Relaxed structures from a DFT study of As on C's site next to Be on C's site in C (Fd-3m)

They can include metastable forms and reference structures, such as a clean host or a free molecule. Learned potentials proposed many of the starting structures, and made any amorphous part.

A periodic cell (AsBeC254, charge -1), relaxed in DD-r2SCAN (17.3% exact exchange):
256
Lattice="-7.0916 7.0916 7.0916 7.0916 -7.0916 7.0916 7.0916 7.0916 -7.0916" pbc="T T T"
C 7.078 5.324 -5.323
C 6.199 4.433 -4.433
C 4.43 6.205 -4.431
C 7.083 3.545 -3.546
C 5.315 5.318 -3.546
C 3.546 7.092 -3.546
C 2.66 2.66 -2.661
C 6.199 2.658 -2.658
C 4.43 4.428 -2.663
C 7.964 4.433 -2.658
C 6.2 6.208 -2.661
C 4.431 7.978 -2.66
C 2.66 9.751 -2.661
C 9.625 2.553 -2.534
C 3.545 1.776 -1.777
C 7.078 1.768 -1.767
C 1.776 3.545 -1.771
C 5.315 3.545 -1.773
C 3.547 5.31 -1.781
C 7.086 5.32 -1.771
C 5.317 7.089 -1.776
C 3.545 8.864 -1.775
C 10.626 1.733 -1.733
C 8.822 3.533 -1.731
C 2.661 0.893 -0.892
C 6.199 0.886 -0.885
C 9.749 0.861 -0.86
C 0.899 2.658 -0.875
C 4.43 2.66 -0.887
C 7.948 2.659 -0.857
C 2.66 4.429 -0.888
C 6.2 4.431 -0.883
C 0.891 6.206 -0.885
C 4.428 6.19 -0.901
C 2.657 7.973 -0.895
C -0.001 0 0.002
C 3.544 0.015 -0.015
C 7.09 0.001 0.001
C 10.636 -0.015 0.015
C 1.779 1.777 0.004
C 5.315 1.774 0.002
C 8.858 1.768 0.013
C 0.014 3.546 0.015
C 3.546 3.545 0.001
C 7.076 3.543 0.015
C 1.774 5.314 0.001
C 5.317 5.315 -0.002
C 3.549 7.064 -0.027
C 1.754 8.867 -0.021
C 2.658 -0.86 0.861
C 6.207 -0.882 0.884
C 9.753 -0.892 0.894
C 13.29 -0.886 0.886
C 0.885 0.892 0.886
C 4.431 0.891 0.885
C 7.976 0.886 0.893
C 11.522 0.884 0.891
C -0.885 2.66 0.891
C 2.662 2.66 0.89
C 6.196 2.66 0.895
C 9.749 2.658 0.892
C 0.891 4.429 0.894
C 4.431 4.431 0.887
C 7.974 4.431 0.891
C -0.887 6.206 0.893
C 2.657 6.196 0.882
C 6.204 6.202 0.887
C 4.41 7.945 0.854
C 0.88 7.975 0.884
C 2.641 9.733 0.86
C 0.859 11.524 0.861
C 3.534 -1.734 1.733
C 3.468 8.769 1.677
C 1.733 10.648 1.733
C 7.112 -1.755 1.776
C 10.637 -1.777 1.777
C 1.767 0.012 1.768
C 5.32 0.005 1.771
C 8.87 0.003 1.777
C 12.407 0.001 1.775
C -0.002 1.776 1.775
C 3.546 1.776 1.774
C 7.089 1.774 1.776
C 10.638 1.773 1.776
C -1.774 3.544 1.776
C 1.776 3.546 1.777
C 5.315 3.545 1.776
C 8.864 3.545 1.776
C -0.005 5.312 1.777
C 3.545 5.316 1.772
C 7.093 5.315 1.775
C -1.775 7.093 1.776
C 1.754 7.07 1.776
C 5.319 7.083 1.772
C -0.006 8.862 1.771
C 6.231 -2.642 2.641
C 2.533 -2.534 2.553
C 2.641 7.951 2.641
C 9.752 -2.661 2.66
C 0.856 -0.857 2.659
C 4.432 -0.875 2.659
C 7.991 -0.875 2.658
C -0.895 0.894 2.661
C 2.657 0.892 2.658
C 6.206 0.891 2.66
C 9.754 0.889 2.66
C -2.661 2.66 2.661
C 0.886 2.66 2.66
C 4.431 2.661 2.66
C 7.978 2.66 2.661
C -0.89 4.428 2.66
C 2.66 4.431 2.66
C 6.204 4.431 2.66
C -2.661 6.205 2.661
C 0.874 6.191 2.658
C 4.433 6.202 2.659
C -0.892 7.976 2.66
C 0.874 9.75 2.659
C 8.868 -1.772 3.545
C 1.73 -1.731 3.533
C -0.016 0.015 3.544
C 3.545 0.008 3.546
C 7.106 0.015 3.547
C -1.777 1.776 3.546
C 1.772 1.775 3.545
C 5.317 1.776 3.545
C 8.868 1.777 3.546
C -3.545 3.544 3.546
C -0.001 3.545 3.546
C 3.546 3.545 3.545
C 7.091 3.545 3.545
C -1.778 5.315 3.546
C 1.771 5.314 3.545
C 5.319 5.316 3.546
C -3.547 7.092 3.545
C -0.016 7.077 3.547
C 3.546 7.086 3.545
C -1.777 8.865 3.545
C 5.358 -1.734 3.557
C 1.733 8.824 3.557
C 7.982 -2.66 4.432
C 2.657 -0.874 4.434
C 6.23 -0.86 4.433
C 9.752 -0.889 4.43
C 0.883 0.891 4.431
C 4.433 0.892 4.434
C 7.983 0.893 4.43
C -0.887 2.66 4.431
C 2.663 2.661 4.428
C 6.201 2.66 4.429
C -2.661 4.43 4.431
C 0.888 4.43 4.43
C 4.431 4.431 4.431
C 7.979 4.429 4.431
C -4.43 6.203 4.431
C -0.894 6.199 4.43
C 2.659 6.2 4.432
C 6.209 6.196 4.434
C -2.661 7.981 4.429
C 0.859 7.952 4.433
C 6.231 -4.451 4.45
C 4.45 7.951 4.45
C 4.538 -2.534 4.558
C 7.112 -5.316 5.337
C 7.102 -1.769 5.323
C 1.771 0.005 5.32
C 5.323 0.012 5.325
C 8.866 0 5.315
C 0.002 1.774 5.316
C 3.546 1.775 5.319
C 7.087 1.777 5.312
C -1.773 3.545 5.316
C 1.78 3.544 5.311
C 5.314 3.546 5.315
C 8.863 3.545 5.315
C -3.546 5.32 5.315
C -0.001 5.316 5.315
C 3.546 5.314 5.32
C 7.09 5.314 5.317
C -5.315 7.092 5.317
C -1.778 7.095 5.312
C 1.768 7.08 5.323
C 5.315 7.07 5.337
C 5.358 -3.535 5.358
C 3.558 -1.731 5.361
C 6.207 -6.208 6.211
C 4.432 -4.433 6.217
C 2.657 -2.658 6.218
C 6.23 -2.659 6.232
C 0.885 -0.886 6.206
C 4.432 -0.857 6.235
C -0.888 0.886 6.203
C 2.66 0.891 6.208
C 6.205 0.892 6.207
C -2.659 2.658 6.202
C 0.901 2.662 6.19
C 4.431 2.66 6.205
C 7.966 2.658 6.192
C -4.432 4.431 6.201
C -0.882 4.434 6.196
C 2.661 4.43 6.203
C 6.197 4.429 6.2
C -2.659 6.216 6.192
C 0.884 6.2 6.207
C 4.433 6.191 6.217
C 5.32 -5.321 7.097
C 3.545 -3.546 7.1
C 1.771 -1.772 7.097
C 5.323 -1.768 7.105
C -0.001 0 7.092
C 3.547 0.015 7.107
C 7.089 0 7.092
C -1.772 1.771 7.084
C 1.775 1.774 7.089
C 5.316 1.776 7.094
C -3.545 3.544 7.087
C 0.027 3.542 7.065
C 3.545 3.545 7.092
C 7.076 3.546 7.077
C -5.324 5.323 7.08
C -1.776 5.337 7.071
C 1.776 5.316 7.092
C 5.314 5.312 7.096
C -0.855 2.681 7.946
C 4.433 -2.658 7.984
C 2.66 -0.884 7.983
C 0.888 0.886 7.979
C 4.43 0.894 7.986
C 2.66 2.66 7.978
C 6.2 2.66 7.976
C -2.642 4.45 7.951
C 0.895 4.434 7.973
C 4.431 4.428 7.981
C -1.678 3.622 8.769
C 3.546 -1.773 8.867
C 1.775 -0.003 8.866
C 0.007 1.771 8.863
C 3.545 1.776 8.868
C 1.775 3.545 8.864
C 5.315 3.544 8.865
Be -2.454 2.453 9.545
C 2.663 -2.664 9.753
C 0.901 -0.902 9.754
C -0.855 0.854 9.773
C 2.66 0.886 9.752
C 0.889 2.658 9.75
C 4.43 2.66 9.752
C 1.78 -1.781 10.636
C 0.026 -0.027 10.634
C 1.775 1.772 10.638
As -3.493 3.492 10.584
C 0.004 3.544 10.637
C 3.545 3.544 10.636
C -1.678 1.677 10.714
C 0.895 0.881 11.526
C 0.884 -0.885 13.292

A periodic cell (AsBeC254, charge +1), relaxed in r2SCAN:
256
Lattice="-7.1201 7.1201 7.1201 7.1201 -7.1201 7.1201 7.1201 7.1201 -7.1201" pbc="T T T"
C 5.339 7.119 -5.335
C 4.45 6.229 -4.447
C 3.56 3.56 -3.559
C 5.339 5.339 -3.559
C 3.561 7.12 -3.559
C 2.672 2.673 -2.67
C 4.45 4.449 -2.67
C 8.018 4.438 -2.681
C 2.672 6.231 -2.67
C 6.232 6.227 -2.671
C 4.45 8.01 -2.67
C 3.56 1.785 -1.784
C 8.899 3.543 -1.779
C 1.786 3.561 -1.776
C 5.339 3.56 -1.78
C 3.56 5.338 -1.781
C 7.125 5.335 -1.784
C 5.34 7.118 -1.78
C 3.557 8.9 -1.783
C 2.672 0.9 -0.896
C 6.225 0.892 -0.89
C 9.785 0.859 -0.856
C 0.906 2.67 -0.873
C 4.45 2.672 -0.89
C 8.003 2.662 -0.884
C 2.672 4.45 -0.888
C 6.232 4.448 -0.892
C 0.895 6.232 -0.887
C 4.45 6.226 -0.893
C 2.662 8.01 -0.898
C 0 -0.002 0.006
C 3.559 0.019 -0.016
C 7.121 0.005 -0.001
C 10.679 -0.017 0.02
C 1.788 1.784 0.007
C 5.339 1.784 0
C 8.897 1.774 0.011
C 0.016 3.56 0.02
C 3.561 3.561 0.001
C 7.118 3.559 0.001
C 1.78 5.336 0.002
C 5.34 5.339 -0.001
C 3.545 7.109 -0.01
C 1.75 8.898 -0.027
C 2.665 -0.857 0.86
C 6.235 -0.877 0.885
C 9.792 -0.897 0.901
C 13.345 -0.891 0.893
C 0.889 0.894 0.893
C 4.45 0.898 0.887
C 8.01 0.892 0.895
C 11.57 0.886 0.899
C -0.887 2.669 0.899
C 2.674 2.671 0.895
C 6.229 2.671 0.891
C 9.79 2.668 0.894
C 0.895 4.447 0.901
C 4.45 4.449 0.891
C 8.012 4.448 0.887
C -0.893 6.229 0.895
C 2.662 6.221 0.891
C 6.231 6.228 0.889
C 0.875 8.004 0.885
C 4.431 7.995 0.875
C 2.62 9.784 0.852
C 0.856 11.574 0.86
C 3.408 8.86 1.74
C 1.728 10.691 1.726
C 7.146 -1.752 1.779
C 10.68 -1.785 1.786
C 1.777 0.01 1.775
C 5.344 0.011 1.776
C 8.908 0.006 1.784
C 0 1.78 1.785
C 3.562 1.783 1.781
C 7.12 1.784 1.781
C 10.682 1.78 1.784
C -1.781 3.557 1.784
C 1.783 3.559 1.786
C 5.34 3.561 1.78
C 8.9 3.56 1.781
C -0.007 5.331 1.784
C 3.557 5.336 1.781
C 7.121 5.339 1.78
C 1.75 7.092 1.779
C 5.333 7.109 1.787
C -0.012 8.895 1.776
C -0.011 12.462 1.775
C 9.792 -2.671 2.673
C 6.268 -2.621 2.665
C 0.883 -0.885 2.663
C 4.453 -0.873 2.667
C 8.026 -0.874 2.671
C -0.891 0.89 2.672
C 2.67 0.894 2.669
C 6.233 0.898 2.67
C 9.794 0.894 2.672
C -2.67 2.669 2.672
C 0.89 2.669 2.673
C 4.45 2.671 2.67
C 8.01 2.672 2.67
C -0.895 4.445 2.672
C 2.669 4.447 2.673
C 6.229 4.449 2.669
C 0.873 6.213 2.671
C 4.444 6.223 2.676
C -0.899 8.006 2.67
C 2.62 7.971 2.665
C 0.872 9.786 2.667
C -0.895 11.569 2.669
C 1.779 -1.78 3.544
C 7.13 -3.556 3.565
C 8.906 -1.777 3.562
C 5.394 -1.729 3.572
C -0.002 0.001 3.56
C 3.563 0.005 3.557
C 7.136 0.019 3.561
C -1.78 1.779 3.562
C 1.78 1.78 3.561
C 5.339 1.783 3.558
C 8.903 1.785 3.56
C -3.561 3.56 3.56
C -0.002 3.557 3.562
C 3.559 3.559 3.561
C 7.119 3.561 3.558
C -1.786 5.336 3.56
C 1.775 5.333 3.562
C 5.339 5.336 3.562
C -0.02 7.103 3.561
C 3.555 7.109 3.565
C 1.728 8.845 3.572
C -1.785 8.9 3.558
C -0.006 10.676 3.557
C 2.681 -0.899 4.439
C 0.892 0.886 4.449
C 8.015 0.9 4.448
C 6.225 2.671 4.446
C 9.789 2.673 4.447
C -2.674 4.45 4.447
C 8.008 4.45 4.447
C -0.901 6.224 4.448
C -2.672 8.014 4.446
C 6.268 -4.456 4.5
C 8.018 -2.666 4.455
C 4.59 -2.604 4.517
C 6.259 -0.857 4.455
C 4.451 0.894 4.45
C -0.891 2.669 4.45
C 2.67 2.669 4.45
C 0.888 4.447 4.451
C 4.446 4.447 4.45
C 2.665 6.221 4.455
C 6.229 6.221 4.458
C 0.856 7.98 4.455
C 4.455 7.971 4.5
C 2.603 9.649 4.517
C -0.895 9.788 4.45
C 3.576 -1.78 5.341
C 7.133 -1.773 5.348
C 1.783 -0.006 5.336
C 5.345 0.01 5.342
C 8.901 0.001 5.337
C 0 1.779 5.34
C 3.559 1.78 5.34
C 7.113 1.784 5.332
C -1.781 3.562 5.337
C 1.781 3.559 5.339
C 5.334 3.559 5.336
C 8.896 3.561 5.334
C -3.562 5.343 5.334
C -0.002 5.338 5.337
C 3.558 5.333 5.344
C 7.118 5.336 5.339
C -5.337 7.121 5.339
C -1.785 7.126 5.332
C 1.772 7.105 5.348
C -0.011 8.894 5.342
C 7.146 -5.342 5.369
C 5.394 -3.549 5.392
C 5.341 7.092 5.369
C 3.548 8.845 5.392
C 6.235 -6.236 6.244
C 4.453 -4.454 6.248
C 2.681 -2.682 6.222
C 0.894 -0.895 6.226
C 4.457 -0.885 6.236
C -0.889 0.888 6.229
C 2.671 0.886 6.228
C 6.227 0.894 6.23
C -2.676 2.675 6.224
C 0.893 2.669 6.227
C 4.446 2.669 6.23
C 7.993 2.67 6.214
C 2.669 4.447 6.232
C 6.219 4.447 6.224
C -4.455 4.454 6.222
C -0.891 4.457 6.222
C -2.671 6.246 6.214
C 0.886 6.224 6.233
C 4.449 6.213 6.247
C 6.259 -2.666 6.264
C 5.344 -5.345 7.132
C 3.563 -3.564 7.126
C 1.783 -1.785 7.115
C 5.345 -1.779 7.131
C -0.001 -0.001 7.12
C 3.56 0.001 7.122
C 7.114 -0.002 7.119
C -1.787 1.786 7.11
C 1.78 1.779 7.119
C 5.335 1.78 7.12
C -3.565 3.564 7.11
C 0.01 3.574 7.11
C 3.558 3.557 7.121
C 7.1 3.56 7.104
C -5.348 5.347 7.106
C 1.783 5.338 7.122
C 5.335 5.331 7.127
C -1.779 5.369 7.093
C 4.451 -2.671 8.015
C 2.671 -0.893 8.007
C 0.891 0.888 8.009
C 4.447 0.89 8.011
C -0.876 2.688 7.996
C 2.67 2.669 8.011
C 6.221 2.669 8.007
C 4.448 4.445 8.015
C -2.666 4.499 7.972
C 0.898 4.457 8.011
C -3.572 5.391 8.846
C 3.559 -1.781 8.901
C 1.78 -0.002 8.9
C 5.335 -0.001 8.901
C 0.009 1.786 8.907
C 3.558 1.779 8.9
C 1.783 3.562 8.901
C 5.335 3.557 8.901
C -1.741 3.711 8.861
Be -2.227 2.226 9.347
C -4.517 4.516 9.65
C 2.67 -2.671 9.79
C 0.893 -0.894 9.79
C 4.446 -0.891 9.79
C -0.876 0.875 9.809
C 2.67 0.89 9.79
C 0.895 2.675 9.796
C 4.448 2.669 9.79
As -3.361 3.36 10.481
C 1.781 -1.782 10.68
C 0.01 -0.011 10.695
C 3.558 0 10.678
C 1.783 1.78 10.683
C -1.741 1.74 10.832
C 2.669 -0.889 11.568
C 0.898 0.89 11.578
C 0.886 -0.888 13.345

A periodic cell (AsBeC254, charge -1), relaxed in r2SCAN:
256
Lattice="-7.1201 7.1201 7.1201 7.1201 -7.1201 7.1201 7.1201 7.1201 -7.1201" pbc="T T T"
C 7.106 5.345 -5.345
C 6.224 4.451 -4.451
C 4.448 6.229 -4.449
C 7.111 3.56 -3.56
C 5.337 5.34 -3.561
C 3.56 7.12 -3.56
C 2.671 2.67 -2.672
C 6.224 2.668 -2.668
C 4.447 4.446 -2.674
C 7.996 4.451 -2.669
C 6.224 6.233 -2.671
C 4.449 8.01 -2.671
C 2.671 9.79 -2.671
C 9.664 2.563 -2.544
C 3.559 1.784 -1.784
C 7.106 1.775 -1.774
C 1.783 3.559 -1.779
C 5.337 3.559 -1.78
C 3.561 5.332 -1.788
C 7.114 5.341 -1.778
C 5.338 7.117 -1.783
C 3.559 8.899 -1.783
C 10.668 1.74 -1.74
C 8.857 3.546 -1.738
C 2.672 0.897 -0.895
C 6.223 0.889 -0.889
C 9.789 0.864 -0.863
C 0.903 2.668 -0.878
C 4.448 2.67 -0.89
C 7.98 2.67 -0.86
C 2.671 4.447 -0.892
C 6.224 4.448 -0.887
C 0.894 6.231 -0.889
C 4.446 6.215 -0.905
C 2.667 8.005 -0.899
C -0.001 0 0.002
C 3.559 0.015 -0.015
C 7.119 0.001 0.001
C 10.679 -0.015 0.015
C 1.786 1.784 0.004
C 5.336 1.781 0.002
C 8.894 1.775 0.013
C 0.014 3.561 0.015
C 3.56 3.56 0.001
C 7.104 3.557 0.015
C 1.781 5.336 0.001
C 5.338 5.336 -0.002
C 3.563 7.093 -0.027
C 1.761 8.902 -0.021
C 2.669 -0.864 0.865
C 6.232 -0.885 0.887
C 9.792 -0.896 0.897
C 13.344 -0.889 0.89
C 0.888 0.896 0.89
C 4.448 0.894 0.888
C 8.008 0.889 0.896
C 11.569 0.888 0.895
C -0.889 2.671 0.895
C 2.673 2.671 0.893
C 6.221 2.671 0.898
C 9.788 2.668 0.896
C 0.895 4.447 0.897
C 4.449 4.449 0.89
C 8.006 4.448 0.895
C -0.89 6.231 0.896
C 2.667 6.22 0.885
C 6.229 6.227 0.891
C 0.884 8.007 0.887
C 4.426 7.978 0.858
C 2.652 9.771 0.863
C 0.863 11.57 0.865
C 3.548 -1.741 1.74
C 3.482 8.804 1.685
C 1.74 10.691 1.74
C 7.14 -1.762 1.783
C 10.679 -1.784 1.784
C 1.774 0.013 1.775
C 5.341 0.005 1.778
C 8.906 0.003 1.784
C 12.456 0.001 1.782
C -0.002 1.783 1.782
C 3.56 1.783 1.781
C 7.118 1.781 1.783
C 10.68 1.78 1.783
C -1.781 3.559 1.783
C 1.783 3.56 1.784
C 5.336 3.559 1.783
C 8.899 3.559 1.783
C -0.005 5.333 1.784
C 3.559 5.337 1.779
C 7.122 5.336 1.782
C -1.782 7.122 1.783
C 1.761 7.099 1.783
C 5.341 7.111 1.779
C -0.006 8.898 1.778
C 2.544 -2.545 2.564
C 6.256 -2.653 2.651
C 9.791 -2.672 2.671
C 0.86 -0.861 2.67
C 4.449 -0.878 2.67
C 8.023 -0.879 2.669
C -0.899 0.898 2.671
C 2.668 0.896 2.669
C 6.231 0.894 2.671
C 9.793 0.893 2.671
C -2.671 2.67 2.672
C 0.89 2.671 2.671
C 4.449 2.671 2.671
C 8.01 2.67 2.671
C -0.894 4.446 2.671
C 2.671 4.448 2.671
C 6.229 4.449 2.671
C -2.672 6.229 2.671
C 0.878 6.216 2.669
C 4.45 6.227 2.669
C -0.895 8.008 2.671
C 2.652 7.983 2.651
C 0.877 9.79 2.67
C 1.737 -1.738 3.547
C 8.903 -1.779 3.56
C 5.379 -1.741 3.572
C -0.016 0.015 3.558
C 3.559 0.008 3.56
C 7.134 0.015 3.561
C -1.784 1.783 3.56
C 1.779 1.782 3.559
C 5.339 1.783 3.559
C 8.903 1.784 3.56
C -3.559 3.558 3.56
C -0.001 3.559 3.56
C 3.561 3.56 3.559
C 7.119 3.56 3.559
C -1.785 5.336 3.56
C 1.778 5.336 3.56
C 5.34 5.337 3.56
C -3.561 7.12 3.559
C -0.016 7.105 3.561
C 3.56 7.115 3.559
C -1.784 8.9 3.559
C 1.74 8.86 3.572
C 8.014 -2.671 4.45
C 9.791 -0.892 4.447
C 0.886 0.895 4.449
C 8.015 0.897 4.447
C -0.891 2.67 4.449
C 2.673 2.672 4.446
C 6.226 2.671 4.447
C -2.671 4.448 4.449
C 0.891 4.448 4.447
C 4.449 4.448 4.449
C 8.011 4.447 4.449
C -4.448 6.228 4.449
C -0.898 6.224 4.447
C 2.67 6.225 4.45
C -2.672 8.013 4.447
C 6.256 -4.469 4.468
C 2.668 -0.877 4.451
C 6.255 -0.864 4.451
C 4.451 0.896 4.452
C 6.234 6.22 4.452
C 0.863 7.984 4.451
C 4.468 7.983 4.468
C 4.556 -2.545 4.576
C 7.131 -1.776 5.344
C 1.778 0.005 5.342
C 5.344 0.013 5.346
C 8.901 0 5.336
C 0.002 1.781 5.337
C 3.56 1.782 5.34
C 7.116 1.784 5.334
C -1.78 3.56 5.338
C 1.787 3.558 5.332
C 5.335 3.56 5.336
C 8.898 3.559 5.336
C -3.56 5.341 5.336
C -0.001 5.338 5.336
C 3.56 5.336 5.342
C 7.119 5.336 5.338
C -5.337 7.12 5.338
C -1.785 7.124 5.334
C 1.775 7.108 5.344
C 7.14 -5.338 5.359
C 5.379 -3.549 5.38
C 3.573 -1.738 5.382
C 5.337 7.099 5.359
C 6.232 -6.233 6.236
C 4.449 -4.45 6.242
C 2.668 -2.669 6.243
C 0.888 -0.889 6.231
C -0.891 0.89 6.228
C 2.671 0.895 6.233
C 6.23 0.896 6.231
C -2.67 2.669 6.227
C 0.904 2.673 6.215
C 4.449 2.671 6.23
C 7.998 2.668 6.217
C -4.45 4.449 6.226
C 2.672 4.448 6.228
C 6.222 4.447 6.225
C -0.886 4.452 6.221
C -2.669 6.241 6.217
C 0.888 6.225 6.231
C 4.451 6.216 6.242
C 6.255 -2.67 6.257
C 4.449 -0.861 6.26
C 5.341 -5.342 7.126
C 3.559 -3.56 7.129
C 1.778 -1.779 7.125
C 5.344 -1.775 7.133
C -0.001 0 7.121
C 3.562 0.015 7.135
C 7.118 0 7.121
C -1.779 1.778 7.112
C 1.783 1.781 7.118
C 5.338 1.783 7.122
C -3.56 3.559 7.115
C 0.026 3.556 7.093
C 3.559 3.559 7.121
C 7.104 3.561 7.105
C -5.345 5.344 7.109
C 1.783 5.338 7.121
C 5.335 5.333 7.124
C -1.783 5.358 7.099
C 4.451 -2.669 8.016
C 2.671 -0.887 8.015
C 0.892 0.89 8.011
C 4.448 0.898 8.018
C -0.859 2.693 7.978
C 2.67 2.67 8.01
C 6.225 2.671 8.008
C 4.448 4.446 8.013
C -2.652 4.467 7.983
C 0.899 4.452 8.005
C -1.685 3.637 8.805
C 3.56 -1.78 8.903
C 1.783 -0.003 8.902
C 0.008 1.778 8.899
C 3.56 1.783 8.904
C 1.782 3.56 8.9
C 5.336 3.559 8.901
Be -2.462 2.461 9.582
C 2.673 -2.674 9.792
C 0.904 -0.905 9.794
C -0.859 0.858 9.813
C 2.67 0.89 9.791
C 0.892 2.669 9.789
C 4.448 2.67 9.791
As -3.505 3.504 10.625
C 1.787 -1.788 10.679
C 0.026 -0.028 10.677
C 1.782 1.779 10.68
C 0.004 3.559 10.679
C 3.559 3.558 10.679
C -1.685 1.684 10.758
C 0.899 0.885 11.572
C 0.888 -0.889 13.346
